Simulation summary

In3MoZr4 (P4/mmm, #123), neutral point defect V(Zr) (12-fold site), 32 atoms per supercell; r2SCAN+D3(BJ); density of states within about 0.4 eV of the Fermi level: 0.537 states/eV per atom
Al6CuCo (Pmmm, #47), neutral point defect Cu(Co), 32 atoms per supercell; TM; density of states within about 0.4 eV of the Fermi level: 0.436 states/eV per atom
Zn6Ir3Mg2, (100) film, around 9 Å in thickness, indices relative to the ordered structure's axes, outermost Mg exchanged for Ca; DFT-LDA; calculated band gap: 0.00 eV
BaAu2SnSb (I-4m2), neutral Sn vacancy, 25-atom cell, from the pure elements; DFT (PBEsol); formation energy: 0.79 eV